## zinc-blende GaAs [F-43m], Ga on As's site next to a vacancy of As, net spin 0 μB at charge +1 and 1 μB at charge 0, in a metastable form at charge 0
DD-r2SCAN results
remark: such barriers missed their lab check, and real ones can be far lower
hole capture barrier Eb (classical, CCD, initial charge state q = 0): 0.09 eV

## the aqueous cleavage of the Si-C bond of Si(OH)2-CH2 in the ring Si(OH)2CH2(SiH2CH2) (a cluster model of SiC or SiCO) by acid hydrolysis with H3O⁺, 3 further explicit waters, etchant at 1 mol/L, direct path with no adduct
r2SCAN-D4/SMD//B3LYP-D4 results
remark: this method missed its lab check; the change with temperature is unreliable; probably too high, as the hydronium must stay beside the bond
log10 of the Eyring rate constant per bond (s⁻¹) at 80 °C and 1 M etchant: -3.3
log10 of the Eyring rate constant per bond (s⁻¹) at 160 °C and 1 M etchant: -2.1

## isolated slab with 6 metal-atom layers built from bulk P21/c ZrO2 in the (001) orientation, 2×1 cell, bare, doped with 2 Dy for Zr and 1 O vacancy per 54 Å² cell, dopants in the outermost cation layer
one-shot HSE06 on r2SCAN+rVV10 orbitals and geometries results
remark: not checked against measurements
Dy solution energy with bixbyite Dy2O3 as the Dy source and monoclinic ZrO2 as the sink: 0.033 eV per Dy

## bare Cu(111) slab, C atom (bonded to N and 3 C) of intact adsorbed tBuNH2, coverage 1.14 per nm²
RPBE ΔSCF on r2SCAN+rVV10 geometries results
remark: its lab check passed, but had no case like this; the hole is probably overscreened in this small cell
C 1s BE (vs. EF, one-point calibration to experiment): 286.55 eV

## α-cristobalite SiO2(101) with a single-silanol density of 4.9 nm⁻², band of the bend of OH bonded to Si (the higher in wavenumber of 2 such; one mode per cell) at the reacting site before the step O-Ru(C5H5)* + H2O + H2O → O-Ru(OH)* + CpH + H2O (earlier: RuCp2 binds at O-H and loses Cp as CpH), 1.6 nm² cell
PBEsol results
remark: not checked against measurements; rough, from few k-points
absolute IR intensity A per cell (E ∥ surface, both directions summed): 18 km/mol

## cubic FeAl [Pm-3m], in shear on (112) along [-1-11], other stresses relaxed
r²SCAN results
remark: a lower, probably false magnetic state was set aside; run without spin, though a magnetic state lies lower at the highest stress
change in volume when sheared to 1.4% strain: 0.0 %
change in volume when sheared to 3.5% strain: 0.0 %
change in volume when sheared to 7% strain: 0.2 %

## TiB2 [P6/mmm], Ir migration by the vacancy mechanism, on Ti's site, paired with a vacancy of Ti
optB86b-vdW on r2SCAN geometries results
remark: not checked against measurements; activation energies built on it missed their lab check
migration barrier within the (001) plane: 5.54 eV
upper-bound activation energy for migration in three dimensions: 8.89 eV
highest saddle-point energy for solute jumps, relative to the most stable solute–vacancy pair: 4.27 eV

## short-circuited TiC(110)/Hf0.5Zr0.5O2(001)/TiC(110) capacitor with a ferroelectric Pca2_1 film, 8 cation planes thick, ordered alloy, rock-salt TiC strained to fit the film, single domain, polarization counted from cubic fluorite
r2SCAN+rVV10 results
remark: this method missed its lab check; an electrode reconstructed; an interface reacted; includes any change in the interface's bonding
electron barrier change ΔΦn upon polarization switching (away from the electrode minus toward it): 0.53 eV
eff. screening length: 0.050 Å

## amorphous InZnO_x (In/Zn = 2/1), In atom (with a share of the trapped electrons; neighbours O at 2.07, 2.40, 2.41 and 2.46 Å; nearest metal In at 3.00 Å; 1.59 Å from the defect) at an O vacancy (charge 0; the missing O was bonded to 3 In and 1 Zn; nearest metals In at 1.6 Å, In at 2.1 Å, In at 2.4 Å, Zn at 2.7 Å and In at 3.7 Å)
HSE06 ΔSCF on r2SCAN geometries results
remark: not checked against measurements; a learned potential made the glass; it may ionize in a larger cell
In 3d core-level shift (CLS) from the mean In binding energy in the pristine film: -0.57 eV

## h-BN, defect pair of antisite N on the B sublattice and Be replacing B (NB–BeB), at the measured lattice, charge 0, spin 1/2, about Cs symmetry, nucleus: N with 3 B at 1.43 to 1.44 Å, 2.89 Å from the atom with the most spin
HSE06 results
¹⁴N Fermi contact hyperfine constant: 1.16 MHz
dipolar hyperfine coupling T of ¹⁴N (A∥ = A_iso + 2T): 1.70 MHz
net spin within the atom's Voronoi cell: 0.031 electrons
net s-electron spin within the atom's projector augmented-wave sphere: 0.001 electrons
integrated p spin density inside the atomic PAW sphere: 0.022 electrons

## (100) germanium with a 2×1 dimer reconstruction and every dimer atom singly Br-terminated, etch step (*Ge)GeBr3 + HBr(g) → *GeH + GeBr4(g) (HBr breaking the last Ge-Ge back bond; once the site has reacted with 2 HBr), 1.28 nm² cell
HSE06-D3(BJ)//r2SCAN+rVV10 with a ωB97M-V cluster correction results
remark: r2SCAN+rVV10 missed its lab check on barriers; a barrierless path may exist; a higher saddle may lie on the way; includes the strain of a crowded layer; may include the relief of strain in an etched pit; the saddle covers only a later part of the step; the saddle covers only part of the step
activation energy of the reverse reaction starting from the adsorbed products: 2.26 eV

## Ir(111)-(2×2)-O (θ = 1/4, fcc sites), Ti atom (in I3Ti; bonded to 3 I, and to O and 2 Ir of the surface) of reacted TiI4 (split into I3Ti (on Ir and O) and I (on Ir)), coverage 0.98 per nm²
RPBE ΔSCF on r2SCAN+rVV10 geometries results
remark: its lab check passed, but had no case like this; its calibration, in a metal, may not carry over; other products may be lower; less sure for a transition metal in a compound
Ti 2p3/2 BE (vs. EF, one-point calibration to experiment): 455.00 eV